Calculated properties

crystal, symmetry, method, remark, result
Hf4MnN2, Cmcm, r2SCAN, -, atomic volume 15 Å³/atom
HoCrO4Br, C2/m, HSE06, 4f levels left out, computed direct band gap 1.46 eV; computed band-gap energy (incl. SOC) 1.21 eV